Computed values

tetragonal Mg2Cd3HgTe6 (magnesium cadmium mercury telluride) (#115), Bi dopant on a Mg site, site fraction 1/8 / HSE06 hybrid DFT (remark: doubtful: it includes the strain energy of another functional's geometry) / substitution energy 3.41 eV